| formula | space group | case | theory | remark | result | experimental value |
|---|---|---|---|---|---|---|
| Y2PdCuAl4 | Amm2, orthorhombic | Al-site Ga (GaAl) (12-fold site), 1 out of 16 | DFT (PBEsol) | - | D(E) averaged from about 0.4 eV below to about 0.4 eV above E_F 0.351 states/eV per atom | - |
| Sc3Ru2Co(010) surface | Cmmm, orthorhombic | 19.9 Å thin film | hybrid DFT (HSE06) | doubtful: it includes the strain energy of another functional's geometry | surface energy 2.18 J/m2 | - |
| V2MoFe | P4/mmm, tetragonal | neutral Mo antisite on the vanadium site (Mo_V), 32-atom cell, chemical potentials of the pure elements | r2SCAN+rVV10 | - | defect formation energy 0.82 eV | - |
| triclinic CuWO4 | P-1, triclinic | W-site Cr (CrW), 1 out of 4 | DFT (PBEsol) | not the ground state; doubtful: the moment doesn't fit the electron count, so bands are partly filled on this k-mesh | D(E) averaged from about 0.4 eV below to about 0.4 eV above E_F 0.251 states/eV per atom; spin polarisation near the Fermi level -11.76 %; M_tot per cell 1.811 Bohr magnetons; largest local magnetic moment (spin contribution) 0.569 Bohr magnetons | - |
| MgPd8 | I4/mmm | (100) surface, 16.5 Å film | DFT (PBEsol) | - | D(E) averaged from about 0.2 eV below to about 0.2 eV above E_F 1.346 states/eV per atom | - |
| La3Pt2Ge4(010) surface | C2/m, monoclinic | 6.5 Å thin film | r2SCAN+D3(BJ)-ATM | doubtful: it includes the strain energy of another functional's geometry | surface energy 1.35 J/m2 | - |
| Ta8Ru | I4/mmm, tetragonal | - | DFT (PBEsol) | - | stiffness matrix element C33 291.3 GPa; stiffness matrix element C44 73.73 GPa; Poisson's ratio (Voigt–Reuss–Hill average) 0.371; polycrystalline longitudinal elastic wave velocity v_l 4.278 km/s; polycrystalline transverse sound velocity 1.935 km/s; Debye temperature from elastic constants 252.2 K | - |
| stannite Cu2HgSiTe4 | I-42m, tetragonal | Cu-site Ru (RuCu), 1 out of 8 | hybrid DFT (HSE06) | - | calculated gap between the highest occupied and lowest unoccupied levels 0.000 eV | - |
| ordered Ge0.125Si0.875 | Pmn2_1, orthorhombic | - | DFT (r2SCAN) | - | calculated largest energy gap near the Fermi level 0.707 eV; calculated gap between the highest occupied and lowest unoccupied levels 0.707 eV | - |
| NaScTi2O6 | R3, rhombohedral | - | hybrid DFT (HSE06) | - | calculated electronic band gap 4.82 eV | - |
| Pd2AuCu3(110) surface | P4/mmm, tetragonal | 8.6 Å thin film | r2SCAN+rVV10 | - | D(E) averaged from about 0.2 eV below to about 0.2 eV above E_F 0.275 states/eV per atom | - |
| Rh7Al | Fm-3m, cubic | - | hybrid DFT (HSE06) | - | D(E) averaged from about 0.4 eV below to about 0.4 eV above E_F 0.638 states/eV per atom | - |
| LaCoSb2 | P4/nmm | (100) surface, 8.7 Å film | DFT (r2SCAN) | - | surface energy 0.88 J/m2 | - |
| Au4GeBi2 | P21/m | neutral Au-on-Bi antisite (next to 6 Au and 1 Ge), 28-atom cell, from the pure elements | hybrid DFT (HSE06) | doubtful: it includes the strain energy of another functional's geometry | defect formation energy 0.36 eV | - |
| Ti2Rh3Cu | - | (10-10) slab, ~7 Å thick ({211} of the parent cubic lattice) | hybrid DFT (HSE06) | - | D(E) averaged from about 0.2 eV below to about 0.2 eV above E_F 0.559 states/eV per atom | - |
| Hf2Ru6C | Fm-3m, cubic | - | HISS | - | calculated electronic band gap 0.00 eV | - |
| HfZrO2Se2 | Pmm2, orthorhombic | neutral Hf antisite on the Zr site (HfZr), 24-atom cell, chemical potentials of the pure elements | PET-OMat-S (machine-learned potential) | - | defect formation energy -0.10 eV | - |
| LaPd8Ni4 | I4/mmm, tetragonal | neutral N interstitial (N_i), 26 atoms per supercell | DFT (PBEsol) | doubtful: it relaxed to a cell whose proportions differ from the given one's by over 8% | D(E) averaged from about 0.4 eV below to about 0.4 eV above E_F 1.237 states/eV per atom; spin polarisation near the Fermi level -24.61 %; M_tot per cell 5.156 Bohr magnetons; largest local magnetic moment (spin contribution) 0.649 Bohr magnetons | - |
| alpha-Zn3BPO7 | - | - | DFT (PBEsol) | - | enthalpy of formation -1.98 eV/atom | - |
| NiAgCuAl4 | Pm | - | EAM (force field) | doubtful: it relaxed to a cell whose proportions differ from the given one's by over 8% | polycrystalline transverse sound velocity 2.683 km/s; Debye temperature from elastic constants 361.4 K | - |
| Hf2NiGe2(001) surface | C2/m, monoclinic | 8.5 Å thin film | DFT (r2SCAN) | - | surface energy 1.85 J/m2 | - |
| Y2CBr2 | R-3m, rhombohedral | two-dimensional (2D) nanosheet, 3 monolayers | HSE06+D3 | - | cleaving energy 0.19 J/m2 | - |
| SrAg2SeTe | P3m1, trigonal | - | r2SCAN+D3(BJ) | - | calculated largest energy gap near the Fermi level 0.789 eV; calculated gap between the highest occupied and lowest unoccupied levels 0.789 eV | - |
| Mg2GeO4 | Imma, orthorhombic | - | SevenNet-l3i5 (machine-learned potential) | - | bulk elastic modulus 148 GPa | Mg2GeO4 (olivine, Pnma): bulk modulus = 122.6 GPa (298 K) |